Calculated properties

Formula & Case & Functional & Remark & Segregation energy from the film's middle (negative if favorable) [eV per Ce] \\
\hline
free-standing (001) slab of monoclinic (P21/c) Hf₀.₅Zr₀.₅O₂ with 6 cation layers & Hf and Zr in alternate planes, 2×1 cell, bare, doped with 1 Ce for Hf per 53 Å² cell, dopants in the outermost cation layer at the face with the lower vacuum level before doping & r2SCAN+rVV10 & this method missed its lab check & -0.984 \\